{"compound": "CaLaMgTaO₆ (001)", "space_group": "P2₁", "system": "against: GaAs", "method": "band alignment (HSE06, as a correction to r²SCAN+rVV10)", "remark": "from the mean of two faces 0.7 eV apart; about 1.1 eV more on a face of like energy", "barrier for holes from GaAs by HSE06 at the most stable face [eV]": 1.22, "limiting barrier from GaAs by HSE06 [eV]": 1.22}